{"formula": "amorphous Ga-Zn oxide (Ga:Zn = 1:2)", "case": "nearest metal to an H on metal at an O vacancy holding two H (charge 0)", "xc": "LAK ΔSCF on r²SCAN geometries", "remark": "not checked against measurements; a learned potential made the glass; some sites include a lasting rearrangement of the glass", "core-level Ga 2p binding-energy shift (relative to its element's mean in the defect-free film, mean over 7 sites where that is Ga) [eV]": 0.05, "core-level Ga 2p binding-energy shift (relative to its element's mean in the defect-free film, lowest of 7 sites where that is Ga) [eV]": -0.22, "core-level Ga 2p binding-energy shift (relative to its element's mean in the defect-free film, highest of 7 sites where that is Ga) [eV]": 0.56, "scatter (1σ) of the core-level Ga 2p binding-energy shift (over 7 sites where that is Ga) [eV]": 0.25, "core-level Zn 2p binding-energy shift (relative to its element's mean in the defect-free film, mean over 7 sites where that is Zn) [eV]": 0.15, "core-level Zn 2p binding-energy shift (relative to its element's mean in the defect-free film, lowest of 7 sites where that is Zn) [eV]": -0.44}